First-principles data

interstitial O in amorphous InGaZnO4 (cooling rate of 3 × 10¹² K/s), site forming a peroxide in charge state 0, one O bonded to Ga (1.98 Å) and In (2.13 Å), the other to Zn (2.01 Å) and In (2.23 Å) by HSE06 (relaxed in HSE06) (remark: a learned potential made the glass; not checked against measurements, and a related check on crystals missed; the RPA puts such levels lower in energy; one site in one model) → charge-state transition level (0/2-) under the CBM 1.00 eV
a-SiO2 (normal density, bond-switching model), one CO molecule, at the bottleneck of one simulation cell, within a ring of 8 Si and 8 O, centered 2.01 Å from the nearest atom of the unperturbed glass, shortest contact C···O 2.48 Å by transition-state theory on r2SCAN+rVV10 (remark: not checked against measurements; the glass is a bond-switching model; uncertain by an order of magnitude or more; a real film may be far more permeable) → log10 permeability coefficient (mol m⁻¹ s⁻¹ Pa⁻¹) for that cell at 25 °C, dilute gas -31.5, log10 permeability coefficient (mol m⁻¹ s⁻¹ Pa⁻¹) for that cell at 200 °C, dilute gas -25.5, log10 permeability coefficient (mol m⁻¹ s⁻¹ Pa⁻¹) for that cell at 400 °C, dilute gas -22.4, log10 permeability coefficient (mol m⁻¹ s⁻¹ Pa⁻¹) for that cell at 900 °C, dilute gas -19.2